Calculations on Na2NiF4 [P21/c] with DFT (r2SCAN) yield a mean atomic volume of 12 Å³ per atom. Calculations on BaEuAl4O8 [P-31m] with hybrid DFT (HSE06) yield a HSE06 band gap of 2.21 eV. Calculations on the (0001) surface of rhombohedral Sb2Te3 [R-3m] with PET-MAD, on a structure that it relaxed and DFT didn't yield an E_ads(O) (MLIP relaxation and energy) of 1.89 eV. Calculations on NaOCN [R3m] with DFT (PBE) yield a K_0 of 24 GPa. Calculations on scheelite LiHoF4 with hybrid DFT (HSE06) yield a ΔE_f of -4.0 eV atom⁻¹. Calculations on Ca3NF3 [Pm-3m] with hybrid DFT (HSE06) yield a calculated lowest direct bandgap of 3.40 eV. With DFT (r2SCAN), we obtain for ScMn3Co8Si4 [Pm-3m] a ΔE_f of -0.5 eV atom⁻¹. Calculations on Cs5CuO2S [P4/mmm] with hybrid DFT (HSE06) yield a calculated band gap E_g of 2.2 eV. With DFT (r2SCAN), we obtain for Sc2CoAl4Ge2 [I4/mmm] a ΔE_f of -0.6 eV atom⁻¹. Calculations on the (001) facet of matlockite-type BiOCl with r2SCAN+rVV10 yield a surface energy of 0.2 J/m2. With DFT (r2SCAN), we obtain for Cs3PO4 [P21/m] a crystal density of 4.68 g cm⁻³, an energy above the lowest-energy combination of other phases of -174 meV atom⁻¹ and an energy of cohesion of 4.44 eV atom⁻¹. Calculations on SCl4 [R3m] with r2SCAN+D4 yield a total magnetic moment per atom of 0.0 μB per atom. With hybrid DFT (HSE06), we obtain for NaBH4 [P63mc] a calculated lowest direct bandgap of 7.80 eV. Calculations on ThVN3 [R3c] with DFT (r2SCAN) yield a total magnetic moment per atom of 0.0 μB per atom. Calculations on Pd3As5Br21 [P-1] with hybrid DFT (HSE06) yield a calculated band gap E_g of 2.4 eV. With r2SCAN+rVV10, we obtain for K2MgCl4 [I4/mmm] a mean atomic volume of 27 Å³ per atom.